Simulation summary

## zinc-blende gallium monoarsenide, interstitial Fe, total magnetic moment 4 μB for q = +2 and 3 μB for q = +1, metastable configuration at q = +1
HISS + one-dimensional multiphonon theory with HSE06 coupling results
remark: from an extrapolated curve; such values missed their lab check badly, and real capture can be far faster
direct multiphonon hole capture cross-section at 300 K, charge state +1: 3.8e-18 cm²

## HfZrO₄ (hafnium zirconate) (Pc, No. 7), substitutional Sb on the Hf site, spin magnetic moments of 1 and 0 μB in charge states 0 and -1, respectively
r2SCAN + one-dimensional multiphonon theory with HSE06 coupling results
remark: one charge is never the lowest (negative U); the host also self-traps holes; other routes probably dominate; such values missed their lab check badly, and real capture can be far faster
direct multiphonon hole capture cross-section at 300 K, charge state -1: 6.3e-19 cm²

## wurtzite GaN (P63mc), Cd on Ga's site next to Mg on Ga's site, net spin 2 μB at charge 0 and 1 μB at charge -1
r2SCAN + one-dimensional multiphonon theory with HSE06 coupling results
remark: from an extrapolated curve; near or past the s-wave limit, so it only shows fast capture; such values missed their lab check badly, and real capture can be far faster
direct multiphonon hole capture cross-section at 300 K, charge state -1: 2.5e-13 cm²

## MgO (magnesium monoxide) (Fm-3m, No. 225), substitutional N on the O site, spin magnetic moments of 1 and 0 μB in charge states 0 and -1, respectively
HISS + one-dimensional multiphonon theory with HSE06 coupling results
remark: from an extrapolated curve; other routes probably dominate; such values missed their lab check badly, and real capture can be far faster
direct multiphonon hole capture cross-section at 300 K, charge state -1: 2.2e-18 cm²

## α-Al2O3 (R-3c), Na on Al's site, net spin 1 μB at charge -1 and 0 μB at charge -2
DD-r2SCAN + one-dimensional multiphonon theory with HSE06 coupling results
remark: from an extrapolated curve; near or past the s-wave limit, so it only shows fast capture; such values missed their lab check badly, and real capture can be far faster
direct multiphonon hole capture cross-section at 300 K, charge state -2: 1.2e-14 cm²

## diamond cubic Si (Fd-3m), In on Si's site next to Pt on Si's site, net spin 0 μB at charge +1 and 1 μB at charge 0
HSE06 + one-dimensional multiphonon theory results
remark: the carrier changes its orbital on the way; from an extrapolated curve; other routes probably dominate; such values missed their lab check badly, and real capture can be far faster
direct multiphonon electron capture cross-section at 300 K, charge state +1: 1.2e-23 cm²
direct multiphonon electron capture cross-section at 450 K, charge state +1: 3.6e-21 cm²
electron capture coefficient Cn at 300 K by direct multiphonon capture, initial charge state +1: 2.5e-16 cm³/s
Ea of the electron capture cross section around 300 K, defect initially in charge state +1: 0.40 eV

## wurtzite zinc monoxide (P6₃mc, No. 186), pair made of substitutional Ag on the Zn site and the O vacancy, spin magnetic moments of 1 and 0 μB in charge states +2 and +1, respectively
r2SCAN + one-dimensional multiphonon theory with HSE06 coupling results
remark: one vibration describes it poorly; one charge would lose its carrier to a band; other routes probably dominate; such values missed their lab check badly, and real capture can be far faster
direct multiphonon electron capture cross-section at 300 K, charge state +2: 7.4e-19 cm²

## InGaZnO4 (P2/m), Al on Ga's site next to a vacancy of Zn, with its cations ordered, net spin 1 μB at charge +1 and 0 μB at charge 0
HISS + one-dimensional multiphonon theory with HSE06 coupling results
remark: one charge is never the lowest (negative U); other routes probably dominate; such values missed their lab check badly, and real capture can be far faster
direct multiphonon electron capture cross-section at 300 K, charge state +1: 1.7e-15 cm²

## hexagonal lanthanum(III) oxide, substitutional Sn on the La site, total magnetic moment 0 μB for q = +1 and 1 μB for q = 0, metastable configuration at q = +1
HISS + one-dimensional multiphonon theory with HSE06 coupling results
remark: one charge is never the lowest (negative U); the host also self-traps holes; such values missed their lab check badly, and real capture can be far faster
direct multiphonon hole capture cross-section at 300 K, charge state 0: 2.3e-24 cm²

## w-aluminium nitride, substitutional As on the Al site, spin magnetic moments of 1 and 0 μB in charge states +1 and 0, respectively
HSE06 + one-dimensional multiphonon theory results
remark: one charge is never the lowest (negative U); one vibration describes it poorly; depends on where the coupling is taken; such values missed their lab check badly, and real capture can be far faster
direct multiphonon hole capture cross-section at 300 K, charge state 0: 1.2e-19 cm²
direct multiphonon hole capture cross-section at 150 K, charge state 0: 7.6e-20 cm²
direct multiphonon hole capture cross-section at 450 K, charge state 0: 2.8e-19 cm²
hole capture coefficient Cp at 300 K by direct multiphonon capture, initial charge state 0: 1.1e-12 cm³/s
activation energy of the hole capture cross section near 300 K for charge state 0: 0.04 eV

## bixbyite yttrium(III) oxide, substitutional N on the O site, spin magnetic moments of 1 and 0 μB in charge states +2 and +1, respectively
HSE06 + one-dimensional multiphonon theory results
remark: one charge is never the lowest (negative U); the spin is unsure; the host also self-traps holes; such values missed their lab check badly, and real capture can be far faster
direct multiphonon hole capture cross-section at 300 K, charge state +1: 8e-21 cm²
direct multiphonon hole capture cross-section at 150 K, charge state +1: 3.3e-22 cm²
direct multiphonon hole capture cross-section at 450 K, charge state +1: 4.4e-20 cm²
hole capture coefficient Cp at 300 K by direct multiphonon capture, initial charge state +1: 5.5e-14 cm³/s
activation energy of the hole capture cross section near 300 K for charge state +1: 0.11 eV

## beta-trisilicon tetranitride, pair made of substitutional O on the N site and the N vacancy, on N bonded to 3 Si at 1.73 Å on average and N bonded to 3 Si at 1.74 Å on average, magnetization 1 μB per cell at charge -1 and 0 μB per cell at charge -2
HSE06 + one-dimensional multiphonon theory results
remark: from an extrapolated curve; depends on where the coupling is taken; such values missed their lab check badly, and real capture can be far faster
direct multiphonon electron capture cross-section at 300 K, charge state -1: 1.9e-19 cm²
direct multiphonon electron capture cross-section at 150 K, charge state -1: 1.7e-20 cm²
direct multiphonon electron capture cross-section at 450 K, charge state -1: 7.1e-19 cm²
electron capture coefficient Cn at 300 K by direct multiphonon capture, initial charge state -1: 2.6e-12 cm³/s
Ea of the electron capture cross section around 300 K, defect initially in charge state -1: 0.09 eV

## anatase titanium(IV) oxide, substitutional Mn on the Ti site, spin magnetic moments of 3 and 4 μB in charge states 0 and -1, respectively
r2SCAN + one-dimensional multiphonon theory with HSE06 coupling results
remark: other routes probably dominate; such values missed their lab check badly, and real capture can be far faster
direct multiphonon electron capture cross-section at 300 K, charge state 0: 1.7e-20 cm²

## monoclinic hafnium dioxide (P2₁/c, No. 14), pair made of substitutional Ti on the Hf site and interstitial H, total magnetic moment 1 μB for q = 0 and 0 μB for q = -1, metastable configuration at q = 0
DD-r2SCAN + one-dimensional multiphonon theory with HSE06 coupling results
remark: one charge is never the lowest (negative U); a lower electronic state was found; one vibration describes it poorly; the host also self-traps holes; other routes probably dominate; such values missed their lab check badly, and real capture can be far faster
direct multiphonon hole capture cross-section at 300 K, charge state -1: 8.5e-20 cm²

## 4H-carborundum, pair made of substitutional Mg on the Si site and substitutional Mg on the Si site, hexagonal and quasi-cubic Si sites, net spin 2 μB at charge 0 and 3 μB at charge -1, metastable configuration at charge -1
r2SCAN + one-dimensional multiphonon theory with HSE06 coupling results
remark: the spin is unsure; may be a broken-symmetry spin state; from an extrapolated curve; near or past the s-wave limit, so it only shows fast capture; depends on where the coupling is taken; such values missed their lab check badly, and real capture can be far faster
direct multiphonon hole capture cross-section at 300 K, charge state -1: 1.5e-13 cm²

## hafnon (hafnium(IV) silicate), substitutional Co on the Hf site, spin magnetic moments of 5 and 4 μB in charge states 0 and -1, respectively
HSE06 + one-dimensional multiphonon theory results
remark: near or past the s-wave limit, so it only shows fast capture; such values missed their lab check badly, and real capture can be far faster
direct multiphonon hole capture cross-section at 300 K, charge state -1: 4.1e-14 cm²
direct multiphonon hole capture cross-section at 150 K, charge state -1: 8.5e-14 cm²
direct multiphonon hole capture cross-section at 450 K, charge state -1: 2.6e-14 cm²
hole capture coefficient Cp at 300 K by direct multiphonon capture, initial charge state -1: 2.5e-07 cm³/s
activation energy of the hole capture cross section near 300 K for charge state -1: -0.03 eV

## BN (F-43m), Mg on B's site, net spin 1 μB at charge 0 and 0 μB at charge -1
DD-r2SCAN + one-dimensional multiphonon theory with HSE06 coupling results
remark: from an extrapolated curve; near or past the s-wave limit, so it only shows fast capture; such values missed their lab check badly, and real capture can be far faster
direct multiphonon hole capture cross-section at 300 K, charge state -1: 1.5e-13 cm²

## c-indium sesquioxide, pair made of the In vacancy and the O vacancy, In sublattice position coordinated by 6 O atoms, mean separation 2.19 Å, total spin magnetization 1 μB (charge state 0), 0 μB (charge state -1)
DD-r2SCAN + one-dimensional multiphonon theory with HSE06 coupling results
remark: one charge is never the lowest (negative U); other routes probably dominate; such values missed their lab check badly, and real capture can be far faster
direct multiphonon electron capture cross-section at 300 K, charge state 0: 3.2e-17 cm²

## cubic aluminium arsenide, As vacancy, spin magnetic moments of 1 and 0 μB in charge states +2 and +1, respectively
DD-r2SCAN + one-dimensional multiphonon theory with HSE06 coupling results
remark: one charge is never the lowest (negative U); other routes probably dominate; such values missed their lab check badly, and real capture can be far faster
direct multiphonon hole capture cross-section at 300 K, charge state +1: 3.7e-21 cm²

## 2H-tungsten(IV) selenide, substitutional Re on the W site, spin magnetic moments of 0 and 1 μB in charge states +1 and 0, respectively
HSE06 + one-dimensional multiphonon theory results
remark: the carrier changes its orbital on the way; from an extrapolated curve; near or past the s-wave limit, so it only shows fast capture; such values missed their lab check badly, and real capture can be far faster
direct multiphonon electron capture cross-section at 300 K, charge state +1: 1.2e-13 cm²
direct multiphonon electron capture cross-section at 150 K, charge state +1: 1e-13 cm²
direct multiphonon electron capture cross-section at 450 K, charge state +1: 1e-13 cm²
electron capture coefficient Cn at 300 K by direct multiphonon capture, initial charge state +1: 2.1e-06 cm³/s
Ea of the electron capture cross section around 300 K, defect initially in charge state +1: 0.00 eV

## monoclinic zirconium oxide (P2₁/c, No. 14), substitutional Ag on the Zr site, total magnetic moment 1 μB for q = +2 and 0 μB for q = +1, metastable configuration at q = +1
HSE06 + one-dimensional multiphonon theory results
remark: the same atoms are lower as another defect; the host also self-traps holes; such values missed their lab check badly, and real capture can be far faster
direct multiphonon hole capture cross-section at 300 K, charge state +1: 7.4e-20 cm²
direct multiphonon hole capture cross-section at 150 K, charge state +1: 3e-21 cm²
direct multiphonon hole capture cross-section at 450 K, charge state +1: 3.8e-19 cm²
hole capture coefficient Cp at 300 K by direct multiphonon capture, initial charge state +1: 4.7e-13 cm³/s
activation energy of the hole capture cross section near 300 K for charge state +1: 0.11 eV

## monoclinic gallia, substitutional Bi on the Ga site, Ga sublattice position coordinated by 6 O atoms, mean separation 2.00 Å, total spin magnetization 0 μB (charge state +2), 1 μB (charge state +1)
HISS + one-dimensional multiphonon theory with HSE06 coupling results
remark: from an extrapolated curve; such values missed their lab check badly, and real capture can be far faster
direct multiphonon electron capture cross-section at 300 K, charge state +2: 2.7e-15 cm²

## α-quartz silicon(IV) oxide, pair made of substitutional B on the Si site and substitutional P on the Si site, total magnetic moment 1 μB for q = +1 and 0 μB for q = 0, metastable configuration at q = 0
HSE06 + one-dimensional multiphonon theory results
remark: near or past the s-wave limit, so it only shows fast capture; such values missed their lab check badly, and real capture can be far faster
direct multiphonon hole capture cross-section at 300 K, charge state 0: 5.2e-14 cm²
direct multiphonon hole capture cross-section at 150 K, charge state 0: 7.8e-14 cm²
direct multiphonon hole capture cross-section at 450 K, charge state 0: 3.9e-14 cm²
hole capture coefficient Cp at 300 K by direct multiphonon capture, initial charge state 0: 3e-07 cm³/s
activation energy of the hole capture cross section near 300 K for charge state 0: -0.02 eV

## ZnTe (F-43m), vacancy of Zn, net spin 1 μB at charge -1 and 0 μB at charge -2
HISS + one-dimensional multiphonon theory with HSE06 coupling results
remark: from an extrapolated curve; other routes probably dominate; such values missed their lab check badly, and real capture can be far faster
direct multiphonon hole capture cross-section at 300 K, charge state -2: 1.2e-15 cm²